First-principles data

Compound & Space group & Functional & Mobility of electrons in the cell [cm²/(V s)] & Mobility of holes in the cell [cm²/(V s)] \\
\hline
GaInTeS$_{2}$ & Cmc2$_{1}$, #36 & AMSET (on r2SCAN's bands) & 96.9 & 26.5 \\
lead titanium oxide (PbTiO$_{3}$) & R$\bar{3}$, #148 & AMSET (on r2SCAN's bands) & 27.1 & 87.9 \\
Li2CdSiS4 & Pmn21 & AMSET (on r2SCAN's bands) & 76.9 & 5.4 \\